| Crystal | Space group | Theory | Elastic tensor component C13 [GPa] | Elastic tensor component C33 [GPa] | Elastic tensor component C44 [GPa] | Poisson's ratio (Hill) | Polycrystalline longitudinal sound velocity [km/s] | Polycrystalline transverse sound velocity [km/s] |
|---|---|---|---|---|---|---|---|---|
| BeHgZn₂S₄ (beryllium mercury zinc sulfide) | R3m | GGA-PBEsol | 50.43 | 157.3 | 28.35 | 0.320 | 4.793 | 2.467 |